Calculated properties

CdAlBiTe (R3m) by HSE06 -> calculated minimum direct energy gap 0.56 eV